## triclinic SrAg$_{2}$GeS$_{3}$Se in P1
HSE results
computed band gap E$_{g}$: 1.29 eV

## rhombohedral Zr$_{2}$RhCo in R-3m
r²SCAN results
computed band gap E$_{g}$: 0.00 eV

## Sc3Rh2Pt in P4/mmm, -3% biaxial strain in the (001) plane
HSE results
computed band gap E$_{g}$: 0.00 eV

## monoclinic Al$_{6}$N$_{2}$P$_{3}$As in Cm
HSE12s results
computed band gap E$_{g}$: 1.13 eV

## rhombohedral Sr$_{2}$PtLi in R3m
HSE results
computed band gap E$_{g}$: 0.00 eV

## orthorhombic C$_{4}$H$_{6}$I$_{2}$N$_{2}$Zn in Cmcm
HSE06+D3(BJ) results
computed band gap E$_{g}$: 5.06 eV

## cubic PtSn in Pm-3m
HSE results
computed band gap E$_{g}$: 0.00 eV
lab value: PtSn (B8_1, P63/mmc): band gap 0 eV (a metal, no gap)

## tetragonal Ba$_{2}$SeTe in P4/nmm
HSE results
computed band gap E$_{g}$: 2.36 eV

## tetragonal CsRb$_{2}$TcO$_{4}$ in I-42m
r²SCAN results
remark: doubtful: the cells may be in different spin or electronic states, so their differences needn't come from the stated change
computed band gap E$_{g}$: 0.93 eV

## hexagonal Ba$_{2}$PdNiSb$_{2}$ in P-6m2, biaxially strained by +1.2% in the (0001) plane
PBEsol+DMFT results
computed band gap E$_{g}$: 0.00 eV

## Zr2Ir2Zn in P4/mbm
TM results
computed band gap E$_{g}$: 0.00 eV

## hexagonal BaLiBi in P6$_{3}$/mmc, applied [0001]–[1-100] shear of +5.4%
QSGW results
computed band gap E$_{g}$: 1.08 eV

## vacancy-ordered double perovskite Rb$_{2}$SeBr$_{6}$
HSEsol results
computed band gap E$_{g}$: 2.47 eV

## triclinic C$_{24}$H$_{18}$N$_{6}$ in P-1, biaxially strained by +2.4% in the (010) plane, cell otherwise fixed
LDA results
computed band gap E$_{g}$: 0.16 eV

## tetragonal Au$_{4}$Zn in I4/mmm
vdW-DF3-opt1 results
computed band gap E$_{g}$: 0.00 eV

## monoclinic Pt$_{3}$Se$_{4}$Te$_{2}$ in Cm, external pressure of 1.5 GPa
HSE06+D3(BJ) results
computed band gap E$_{g}$: 0.00 eV

## tetragonal AgSbH$_{6}$ in P4/mmm, P4/mmm atomic arrangement with 33% mixed pairs
LDA results
computed band gap E$_{g}$: 0.00 eV

## triclinic SrAg$_{2}$GeS$_{2}$Se$_{2}$ in P1, biaxially strained by -3% in the (010) plane
B3LYP results
computed band gap E$_{g}$: 1.59 eV

## monoclinic dimercury sulfate in P2/c
rev-vdW-DF2 results
computed band gap E$_{g}$: 1.84 eV

## orthorhombic Ca$_{2}$PtCuAl$_{4}$ in Amm2
HSE results
computed band gap E$_{g}$: 0.00 eV

## monoclinic Mg$_{4}$Ag$_{2}$Au$_{4}$InHg in P2/m
HSE results
computed band gap E$_{g}$: 0.00 eV

## orthorhombic In$_{2}$Al$_{3}$As$_{3}$Sb$_{2}$ in Imm2, biaxially strained by +1.5% in the (001) plane
PBE0 results
computed band gap E$_{g}$: 1.66 eV

## cubic MgRuIrSn in F-43m
HSE results
computed band gap E$_{g}$: 0.00 eV

## monoclinic SrPb$_{4}$Te$_{2}$Se$_{3}$ in Cm, same cell size and shape as CaPb$_{4}$Te$_{2}$Se$_{3}$
HSE results
computed band gap E$_{g}$: 1.49 eV